Simulation summary

crystal & symmetry & functional & result \\
\hline
U$_2$PS & R$\bar{3}$m & DFT-r2SCAN & density ρ 9.95 g/cc; E$_{compound}$ − E$_{competing}$ phases -7 meV/atom; cohesive energy 5.90 eV/atom; total density of states (TDOS) at E$_F$ 0.64 per eV per atom \\
Sr$_2$CrZn$_2$As$_2$O$_2$ & I4/mmm & DFT-r2SCAN & density ρ 5.68 g/cc; cohesive energy 3.98 eV/atom \\